DFT results

amorphous SiO2 with 4.1 OH per nm², reaction O-H* + AlMe2(OiPr) → O-AlMe(OiPr)* + CH4 (AlMe2(OiPr) = isopropoxodimethylaluminium) at a full inhibitor layer of (dimethylamino)trimethylsilane (bound by SiMe3(NMe2) + H* → SiC3H9* + C2H7N; 2.8 per nm²), 1.45 nm² cell | ωB97M-V//r2SCAN+rVV10 (remark: not checked against measurements; one patch of a glass that a learned potential made; the slab has a lower form) | saddle-point energy relative to the isolated reactants 0.19 eV | surface reaction barrier starting from the adsorbed state 0.93 eV | shift of the transition-state energy by the inhibitor, inhibited less uninhibited surface, each at its best site 1.13 eV | reaction energy with the products still adsorbed, referenced to the separated reactants -2.33 eV | reaction energy including product desorption, relative to the separated reactants -2.15 eV
non-crystalline Al$_2$O$_3$ with 7.2 surface OH groups per square nanometer, reaction O-H* + MoCl5 → O-MoCl4* + HCl at a full inhibitor layer of butylsilane (bound by SiH3(nBu) + H* → SiC4H11* + H2; 2.7 per nm²), surface cell area 1.11 nm² | rev-vdW-DF2//r2SCAN+rVV10 (remark: not checked against measurements; an unconfirmed saddle; one patch of a glass that a learned potential made; the slab has a lower form) | saddle-point energy relative to the isolated reactants 0.28 eV | surface reaction barrier starting from the adsorbed state 1.16 eV | shift of the transition-state energy by the inhibitor, inhibited less uninhibited surface, each at its best site 1.29 eV
bare (100) face of TiN, reaction [C5H7O2]* + WCl5 → Cl* + [C5H7O2]WCl4* at a full inhibitor layer of acetylacetone (enol) (bound by Hacac → C5H7O2* + ½ H2; 3.4 per nm²), surface cell area 1.78 nm² | rev-vdW-DF2//r2SCAN+rVV10 (remark: not checked against measurements) | saddle-point energy relative to the isolated reactants 0.84 eV
clean (110) facet of W, reaction Hf(NMe2)4 → C8H23HfN4* + H* (by C-H scission; Hf(NMe2)4 = tetrakis(dimethylamido)hafnium) at a full inhibitor layer of ethanol (bound by EtOH → C2H5O* + ½ H2; 6.7 per nm²), less one molecule per cell,, surface cell area 1.48 nm² | rev-vdW-DF2//r2SCAN+rVV10 (remark: not checked against measurements; the reference layer relaxed to a lower form) | saddle-point energy relative to the isolated reactants 0.90 eV | shift of the transition-state energy by the inhibitor, inhibited less uninhibited surface, each at its best site 3.94 eV | reaction energy with the products still adsorbed, referenced to the separated reactants 0.84 eV